According to WC, TaNbSn in I4mm (remark: doubtful: it includes the strain energy of another functional's geometry) has an enthalpy of formation of -0.09 eV per atom.

According to HSE06, intermetallic TiWNiAl in #216 has an enthalpy of formation of 0.00 eV per atom.

According to mBEEF, yttrium lanthanum indium oxide (Y2LaInO) in #123 has an enthalpy of formation of -1.54 eV per atom.

According to PBEsol+D3(BJ), LiSr2PO in #123 has an enthalpy of formation of -1.89 eV per atom.

At the MACE-MPA-0 (machine-learned potential) level, SbGaO2S in #99 shows an enthalpy of formation of -1.28 eV per atom.

At the AM05 level, intermetallic Mn3Ni2 in #71 (remark: doubtful: it includes the strain energy of another functional's geometry) shows an enthalpy of formation of 0.06 eV per atom.

At the MACE-MPA-0 (machine-learned potential) level, intermetallic Hg7Sn in #225 shows an enthalpy of formation of 0.04 eV per atom.

At the PBEsol level, calcium silver telluride (CaAg2Te2) in #164 shows an enthalpy of formation of -0.66 eV per atom.